| Compound | Symmetry | Functional | Result |
|---|---|---|---|
| Zn₂Ni₃La | P6/mmm, no. 191 | DFT (r2SCAN) | wavelength (dip in reflectance) 450 nm; reflectance (dip in reflectance) 46 % |
| YScNb2Ge2 | P4mm | DFT (r2SCAN) | log moment slope with log volume 0.27; hydrostatic bulk modulus 112 GPa |
| CrSe₃ | P2₁/c, no. 14 | r²SCAN+rVV10 | electron mass within layers 0.54 m_e; electron density of states mass 2.2 m_e; effective density of conduction states at 300 K 8.4e+19 per cm³; distance to the next conduction band of its spin 0.07 eV; hole mass 1.5 m_e; hole mass within layers 1.2 m_e |
| Ga₂NiCo | P4/mmm, no. 123 | DFT (r2SCAN) | volume 11.9 Å³ per atom |
| Sn₂Ag₂Ca | I4/mmm, no. 139 | DFT (r2SCAN) | colour CIELAB (L*) 72; colour CIELAB (a*) -1; colour CIELAB (b*) -5; colour CIELAB (C*) 5 |
| Pd₁₇La₂ | R3̄m, no. 166 | DFT (r2SCAN) | resistivity times mean free path along worst axis 16.0 ×10⁻¹⁶ Ω m² |
| InK₂Cs₃Cl₆ | C2/m, no. 12 | r²SCAN+rVV10 | formation energy -2.06 eV per atom |
| IrCu₂Sr₃O₉ | P3̄m1, no. 164 | DFT (r2SCAN) | mean Bader charge (Sr) 1.64 e; mean Bader charge (Cu) 1.45 e; mean Bader charge (Ir) 2.24 e; mean Bader charge (O) -1.12 e |